Task: estimate the DFT (PBEsol) result for orthorhombic CdMg₂S₂Se in Imm2.
Answer: computed energy gap 1.91 eV

Task: estimate the DFT (r2SCAN) result for HfZr2Cu in P4/mmm (+0.8% biaxial strain in the (001) plane).
Answer: length of lattice vector a 3.196 Å, length of lattice vector c 7.877 Å, mass density 8.758 g/cm^3, ⟨dNN⟩ 2.930 Å, distance from copper to the closest atom in its first coordination shell 2.858 Å and longest Cu bond length in the first coordination shell 3.196 Å

Task: estimate the DFT (PBEsol) result for tetragonal CaRu₂SiP in I4mm.
Answer: heat of formation -0.89 eV atom⁻¹

Q: What does r2SCAN+D3(BJ) give for monoclinic IBr₃Cl₄ in Pm?
A: The heat of formation is -0.27 eV atom⁻¹.

Task: estimate the PET-MAD-S 1.6+D3(BJ) (machine-learned potential) result for HfTiSi2O8 in C222 (-0.75% uniaxial strain along [010]).
Answer: total energy per atom referenced to zero strain 0.409 meV/atom and uniaxial stress (tension positive) -1.589 GPa

Task: estimate the DFT (r2SCAN) result for Zr₂AlC MAX phase in P6₃/mmc.
Answer: average DOS within approximately ±0.2 eV of the Fermi level 0.305 states/eV per atom

Task: estimate the r2SCAN+D3(BJ)+SOC result for orthorhombic TaPd₅ in Cmmm.
Answer: average DOS within approximately ±0.2 eV of the Fermi level 0.480 states/eV per atom

Task: estimate the DFT (r2SCAN) result for BaSrCuZn in R3m.
Answer: heat of formation -0.13 eV atom⁻¹

Q: What does hybrid DFT (HSE06) give for rhombohedral Ca₂PtGaO₆ in R3̄ (at 8 GPa)?
A: The computed energy gap is 0.00 eV.

Task: estimate the PET-MAD-S 1.6 (machine-learned potential) result for TiNb4 in Fmmm.
Answer: mean atomic volume 18.0 Å³ per atom

Q: What does hybrid DFT (HSE06) give for triclinic ordered TcAs₁.₅P₂.₅ in P1?
A: The computed smallest valence-to-conduction band gap at the same k-point is 1.017 eV and the reciprocal of the direction-averaged inverse hole effective mass is 0.553 mₑ.

Q: What does PBE0 give for monoclinic K₂ZrCl₂I₄ in C2/m?
A: The computed smallest valence-to-conduction band gap at the same k-point is 3.479 eV.